DFT results

According to PBEsol, CuInSe2 in P3m1 has a bulk modulus of 59 GPa. As measured, CuInSe2 (chalcopyrite, I-42d) has a bulk modulus of 62 GPa. According to PET-OMat-S (machine-learned potential), Ta3TiN2 in P3m1 has a shear modulus (Hill average) of 89.93 GPa, a Young's modulus (Hill average) of 239.6 GPa, an elastic constant C11 of 373.7 GPa, an elastic constant C12 of 153.1 GPa, an elastic constant C13 of 172.4 GPa and an elastic constant C33 of 399.5 GPa.